rev-vdW-DF2 run on H2 adsorbed at Ru(10-15) with 2.4 nm⁻² of pre-adsorbed Me-amd, 1.69 nm² cell, Me-amd: N,N'-dimethylacetamidinate (remark: an adsorbed state may be short-lived; it may split as it lands) finished: smallest bond length between H of the adsorbate and Ru of the surface = 1.71 Å, H–H bond length in the adsorbate = 0.98 Å